DFT results

CdHg2ZnS4 (Cm)
functional: HISS+SOC
theoretical electronic band gap: 1.81 eV

Rh2AgSn (Fm-3m)
functional: HSE
theoretical electronic band gap: 0.00 eV

GaAl3As3Sb (Cm), -1.5% biaxial strain in the (100) plane
functional: HSE
maximum first-shell Al–neighbour separation r_max: 2.641 Å
lattice strain perpendicular to the (100) planes: 0.746 %

CaNi3Zn2 (P6/mmm), on the lattice of CaNi3Al2
functional: r²SCAN
electronic DOS in a window of about ±0.2 eV centered on the Fermi energy: 0.496 states/eV per atom
highest spin magnetic moment among all atomic sites: 0.000 μB
orientationally averaged unscreened plasma frequency: 4.666 eV
Drude ħω_p (ab-plane component): 3.110 eV
c-axis unscreened plasma energy: 6.779 eV
product of resistivity and electron mean free path, averaged over directions: 12.34 10⁻¹⁶ Ω m²

ZrTe2S (P2_1/m), on the lattice of TiTe2S
functional: rVV10
remark: without LO-TO splitting
highest-frequency Γ mode without LO–TO splitting: 315 cm-1

NaAgTe (Cmme)
functional: HSE
theoretical electronic band gap: 2.56 eV

manganese copper nitride (P-4m2)
functional: SevenNet-0 (machine-learned potential)
remark: doubtful
atomic volume: 11.2 Å^3/atom

stannite copper manganese tin selenide (I-42m), +2% biaxial strain in the (001) plane, other dimensions held
functional: N12
electronic DOS in a window of about ±0.2 eV centered on the Fermi energy: 0.236 states/eV per atom
degree of spin polarisation around EF: 21.52 %
highest spin magnetic moment among all atomic sites: 3.961 μB
strain energy Es: 6.243 meV per atom
avg. in-plane stress (+ = tension): 2.323 GPa

Mg3RhAg2 (P4/mmm)
functional: HSE03
electronic DOS in a window of about ±0.2 eV centered on the Fermi energy: 0.241 states/eV per atom

SiGe3N4O2 (P1)
functional: GGA-PBEsol
B0: 112 GPa

La2PSb (R-3m)
functional: MS2
electronic DOS in a window of about ±0.4 eV centered on the Fermi energy: 0.192 states/eV per atom

Ba6S5Te (C2/m)
functional: GGA-PBEsol
aggregate shear-wave velocity VS: 2.278 km/s
Debye temperature from elastic constants: 234.4 K

LiCuAl2Se4 (I-42m)
functional: r²SCAN
lowest optical phonon frequency at Γ (imaginary shown as negative): 79.81 cm-1

IrRu3 (P6_3/mmc)
functional: PET-OMAD-S (machine-learned potential)
Debye temperature from elastic constants: 498.4 K

PbB2ZrS5O (P1)
functional: SevenNet-l3i5 (machine-learned potential)
atomic volume: 20.9 Å^3/atom

Mg7S3SeTe3 (R3m)
functional: HSE
theoretical min. direct gap: 2.200 eV
hole effective mass (harmonic mean over directions): 0.512 mₑ